Simulation summary

[DFT-r2SCAN] orthorhombic TaGe (Pnma, #62): density = 12.70 g/cm3, mean nearest-neighbour distance = 2.612 angstrom, lattice parameter a = 6.135 angstrom, lattice constant b = 4.326 angstrom, c-axis length = 4.996 angstrom, average nearest-neighbor distance at the 7-coordinate Ta site = 2.704 angstrom